## MgAl3B8 (Pmmm), neutral Al vacancy (site 1 of 2), 48-atom cell
PBEsol results
D(E) averaged from about 0.4 eV below to about 0.4 eV above EF: 0.111 states/eV per atom

## cubic LiIn (Pm-3m), point defect V_Li⁰, 32-atom supercell
PBEsol results
D(E) averaged from about 0.4 eV below to about 0.4 eV above EF: 0.312 states/eV per atom